First-principles data

Calculations on (O2)_i in a-InGaZnO4 (3 K/ps quench) (at a site beside a void where it rests at charge 0 as a triplet O2 molecule, with O bonded to no metal, and O bonded to no metal, Fermi level at the conduction band minimum, against O2 gas) with HSE06 (relaxed in HSE06) (remark: a learned potential made the glass; not checked against measurements, and a related check on crystals missed; without dispersion; one site in one model) yield an energy required to form the defect in charge state 0 of 0.78 eV, an energy required to form the defect in charge state -1 of 0.32 eV and an energy required to form the defect in charge state -2 of 0.16 eV.
With r2SCAN+rVV10//rev-vdW-DF2, we obtain for Ni(CH2CCH2)Cp adsorbed on Si-terminated NiSi2(111) (remark: the same calculation in rev-vdW-DF2 missed its lab check) a ΔE_f (vs. Ni(s), CH4(g), H2(g)) of 8.87 eV.
With DD-PBE0, we obtain for O_i defect in amorphous In-Ga oxide, cation ratio In:Ga = 1:5 (at a site where it rests at charge 0 as a peroxide ion, with O bonded to Ga at 1.99 Å, Ga at 2.07 Å, and O bonded to Ga at 1.88 Å, Ga at 2.34 Å, Fermi level at the conduction band minimum, against ½O2) (remark: a learned potential made the glass; not checked against measurements, and a related check on crystals missed; one site in one model) an energy required to form the defect in charge state 0 of 1.04 eV and an energy required to form the defect in charge state -2 of -3.86 eV.
With RPBE//rev-vdW-DF2, we obtain for SiH adsorbed on Rh(211) precovered with 20.6 Si per nm² (1.07 nm² cell) (remark: the same calculation in rev-vdW-DF2 missed its lab check on clean surfaces; the surface itself rearranges; the layer rearranges into a lower form than its reference; the layer has a lower arrangement that the search missed) a formation energy ΔE_f with respect to gaseous SiH4 and H2 of -0.24 eV and a ΔE_ads relative to the clean surface (positive = weaker adsorption) of 1.94 eV.